SiO2(101) (α-cristobalite) with 4.9 F nm⁻², ligand transfer F* + SiCl2(CH3)2 → Cl* + SiFCl(CH3)2, which hands Cl to a top Si atom (originally bonded to 3 O and 1 F), simulation cell with a 1.63 nm² cross-section parallel to the surface by transition-state theory on HSE06-D3(BJ)//r2SCAN+rVV10 (remark: r2SCAN+rVV10 missed its lab check on barriers) -> log10 of the rate per vacant site in s⁻¹ for barrier crossing from the gas phase, 1 Torr and 150 °C -18.0, log10 of the rate per vacant site in s⁻¹ for barrier crossing from the gas phase, 1 Torr and 250 °C -14.5, log10 of the rate per vacant site in s⁻¹ for barrier crossing from the gas phase, 1 Torr and 350 °C -12.0, log10 of the unimolecular rate constant in s⁻¹ at 150 °C, adsorbed state to transition state -11.3, log10 of the unimolecular rate constant in s⁻¹ at 250 °C, adsorbed state to transition state -6.9, log10 of the unimolecular rate constant in s⁻¹ at 350 °C, adsorbed state to transition state -3.9
OH/H2O-terminated AlN(0001) (3:1 ratio, all topmost Al sites occupied), etch step *Al + *OH + HBr(g) → *Al-Br + H2O(g) (HBr turning OH into H2O), computational cell spanning 1.00 nm² in the surface plane by transition-state theory on HSE06-D3(BJ)//r2SCAN+rVV10 (remark: not checked against measurements; a higher saddle may lie on the way; other bonds change too; the polar slab has an unscreened field; the products lie above the transition state; the saddle covers only a later part of the step; the saddle may be that of another motion; the surface is metastable, as it has a lower form) -> base-10 logarithm of the reaction rate in s⁻¹ per unoccupied site, starting from the gaseous reactant at 1 Torr and 600 °C 3.8, base-10 logarithm of the rate constant k (s⁻¹) for crossing the activation barrier from the initial state of the reaction path at 25 °C 5.9, base-10 logarithm of the rate constant k (s⁻¹) for crossing the activation barrier from the initial state of the reaction path at 250 °C 8.6, base-10 logarithm of the rate constant k (s⁻¹) for crossing the activation barrier from the initial state of the reaction path at 600 °C 10.0